Simulation summary

PBEsol run on CdSe (space group P4₂/mnm, No. 136), strained +2.4% in shear between [110] and [001] (remark: without LO-TO splitting) finished: highest optical phonon frequency at Γ = 195 cm^-1
HSE06 run on double perovskite Sr2AlTaO6 (space group Fm-3m) (remark: without LO-TO splitting) finished: highest optical phonon frequency at Γ = 880 cm^-1
MACE-MPA-0 (machine-learned potential) run on VWRhPd (space group Pmmm, No. 47) (remark: without LO-TO splitting) finished: highest optical phonon frequency at Γ = 213 cm^-1
HSE06 run on Si₅C (space group P3m1, No. 156), constrained to the Ge₅C lattice (remark: without LO-TO splitting) finished: highest optical phonon frequency at Γ = 686 cm^-1
PBEsol run on HfNbCN (space group P4/mmm, No. 123) (remark: without LO-TO splitting) finished: highest optical phonon frequency at Γ = 594 cm^-1
PBEsol run on Ta₃Mo₂ (space group I4/mmm, No. 139) (remark: without LO-TO splitting) finished: highest optical phonon frequency at Γ = 233 cm^-1
SevenNet-l3i5 (machine-learned potential) run on LaTiPt₂Zn (space group I4̄m2, No. 119), +2.25% (100) biaxial strain, out-of-plane dimension fixed (remark: without LO-TO splitting) finished: highest optical phonon frequency at Γ = 183 cm^-1
ADP (force field) run on hcp Ni, strained +3% in shear between [11̄00] and [112̄0] (remark: without LO-TO splitting) finished: highest optical phonon frequency at Γ = 325 cm^-1
PBEsol run on MnCo2Ge (space group Fm-3m) (remark: without LO-TO splitting) finished: highest optical phonon frequency at Γ = 277 cm^-1
PBEsol run on Mg₂Zn₂SSe₃ (space group P3m1, No. 156), uniaxially strained by +1% along [112̄0] (remark: without LO-TO splitting) finished: highest optical phonon frequency at Γ = 365 cm^-1
PBEsol run on Zr₃Ga₅ (space group Pmmm, No. 47), constrained to the Ti₃Ga₅ lattice (remark: without LO-TO splitting) finished: highest optical phonon frequency at Γ = 310 cm^-1
r2SCAN run on BiSbO₃ (space group Pna2₁, No. 33) (remark: without LO-TO splitting) finished: highest optical phonon frequency at Γ = 668 cm^-1
PBEsol run on CaMgZn₂Al (space group I4̄m2, No. 119), +1.5% (001) biaxial strain (remark: without LO-TO splitting) finished: highest optical phonon frequency at Γ = 266 cm^-1
SevenNet-0 (machine-learned potential) run on Hg₂SnGeAs₄ (space group I4̄2m, No. 121) (remark: without LO-TO splitting) finished: highest optical phonon frequency at Γ = 209 cm^-1
PET-OMat-S (machine-learned potential) run on YIr (space group P6₃/mmc, No. 194) (remark: without LO-TO splitting) finished: highest optical phonon frequency at Γ = 189 cm^-1
PET-OMAD-S (machine-learned potential) run on CdPb3S2Se2 (space group Pmm2) (remark: without LO-TO splitting) finished: highest optical phonon frequency at Γ = 193 cm^-1
PBEsol run on SrBe₂PAs (space group I4mm, No. 107) (remark: without LO-TO splitting) finished: highest optical phonon frequency at Γ = 548 cm^-1
r2SCAN run on Rb₂SCl₆ (space group Fm3̄m, No. 225), uniaxially strained by -0.5% along [111] (remark: without LO-TO splitting) finished: highest optical phonon frequency at Γ = 343 cm^-1
r2SCAN run on V₅Ni (space group P2/m, No. 10), +1% (001) biaxial strain (remark: without LO-TO splitting) finished: highest optical phonon frequency at Γ = 302 cm^-1
PBEsol run on Hf2Mn (space group I4/mmm) (remark: without LO-TO splitting) finished: highest optical phonon frequency at Γ = 187 cm^-1
r2SCAN run on WGe₂ (space group P6₂22, No. 180) (remark: without LO-TO splitting) finished: highest optical phonon frequency at Γ = 252 cm^-1
PET-OMat-S (machine-learned potential) run on Y₄ZnAl (space group P4/mmm, No. 123) (remark: without LO-TO splitting) finished: highest optical phonon frequency at Γ = 224 cm^-1
HSE06 run on YCrF6 (space group R-3) (remark: without LO-TO splitting) finished: highest optical phonon frequency at Γ = 649 cm^-1
SevenNet-0 (machine-learned potential) run on Na₂Cu₂ZrO₄ (space group C2/m, No. 12) (remark: without LO-TO splitting) finished: highest optical phonon frequency at Γ = 725 cm^-1